{"formula": "monoclinic YTaBr₄Cl₄", "sg": "#3", "xc": "PBE+D3(BJ)", "average nearest-neighbor distance for chlorine atoms [Å]": 2.382, "average nearest-neighbor distance for bromine atoms [Å]": 2.572}
{"formula": "monoclinic TiBr₃Cl", "sg": "#5", "xc": "r²SCAN+D3(BJ)", "average nearest-neighbor distance for chlorine atoms [Å]": 2.375, "average nearest-neighbor distance for bromine atoms [Å]": 2.399}
{"formula": "monoclinic Ti₃F₆Br₅Cl", "sg": "#5", "xc": "PBE+D3(BJ)", "average nearest-neighbor distance for chlorine atoms [Å]": 2.244, "average nearest-neighbor distance for bromine atoms [Å]": 2.401}